First-principles data

interstitial N in the Rh(100) subsurface, 6 N adatoms per cell (10.4 nm⁻²), the most weakly bound one moved to its preferred site between 2.15 and 4.3 Å deep while the rest remain adsorbed | BEEF-vdW on rescaled rev-vdW-DF2 geometries (remark: the same calculation in rev-vdW-DF2 missed its lab check on pure metals; reference state: metastable, as a structure with two adatoms bonded lies lower) | energy referenced to nitrogen adsorbed on the surface: 0.36 eV